DFT results

- InBP<sub>2</sub> (R3m), (11-20) surface plane, 7.3-Å-thick slab: r²SCAN+SOC (remark: doubtful: it includes the strain energy of another functional's geometry) surface energy 0.20 J/m²
- CdZnSSe (P3m1), (11-20) surface plane, 8.2-Å-thick slab: PBE surface energy 0.27 J/m²
- B1 NaBr, (110) surface plane, 8.4-Å-thick slab: PBEsol surface energy 0.29 J/m² [observed: NaBr (Fm-3m): surface energy 0.178 J/m² ((001) face, extrapolated to 0 K, cleavage or contact angle)]
- Mn3Ir (P63/mmc), (10-10) surface, 8.9 Å film: SevenNet-l3i5 (machine-learned potential) surface energy 2.40 J/m²
- TaMo (Cmmm), (100) surface plane, 6.4-Å-thick slab: PBE (remark: doubtful: it includes the strain energy of another functional's geometry) surface energy 3.34 J/m²
- bcc Fe (Im-3m), (001) surface, 4.2 Å film: MEAM (force field) surface energy 2.53 J/m² [observed: Fe (Im-3m): mean surface energy 2 J/m²]
- beta-RuP<sub>4</sub> (P-1), (001) surface plane, 4.6-Å-thick slab: PET-OMAD-S (machine-learned potential) surface energy 1.59 J/m²
- CoAg (P63/mmc), (10-10) surface, 9.2 Å film: PET-OMat-S (machine-learned potential) (remark: doubtful) surface energy 0.67 J/m²
- LuScP<sub>2</sub> (P4/mmm), (110) surface plane, 10.9-Å-thick slab: AM05 (remark: doubtful: it includes the strain energy of another functional's geometry) surface energy 0.90 J/m²
- C40 TaSi2 (P6422), (0001) surface, 8.8 Å film: PBE surface energy 2.34 J/m²
- Au<sub>3</sub>CuSn<sub>4</sub> (C2/m), (100) surface plane, 10.8-Å-thick slab: PBEsol surface energy 1.02 J/m²
- Ta<sub>2</sub>NbC<sub>3</sub> (Immm), (001) surface plane, 9.4-Å-thick slab: PBEsol surface energy 3.68 J/m²
- Cs2SnBr2I4 (Imm2), (110) surface, 6.6 Å film: PBEsol surface energy 0.06 J/m²
- AuAg<sub>3</sub> (P6<sub>3</sub>/mmc), (0001) surface plane, 9.6-Å-thick slab: WC (remark: doubtful: it includes the strain energy of another functional's geometry) surface energy 1.14 J/m²
- orthorhombic PbCl<sub>2</sub>, (010) surface plane, 9.0-Å-thick slab: r2SCAN surface energy 0.16 J/m²
- rhombohedral Al<sub>4</sub>C<sub>3</sub>, (11-20) surface plane, 8.3-Å-thick slab: LDA (remark: doubtful: it includes the strain energy of another functional's geometry) surface energy 2.10 J/m²